Within r2SCAN, an In atom (bonded to 6 O at 2.09 to 2.41 Å) in low-density non-crystalline InGaZnO$_4$ (mass density 4.75 g/cm³) (defect-free, quenched sample 6) (remark: such values missed their lab check, which had only other elements; a learned potential made the glass) is found to have a ¹¹⁵In NMR quadrupolar coupling parameter C_Q of 242 MHz and a quadrupolar asymmetry parameter η$_Q$ of 0.89.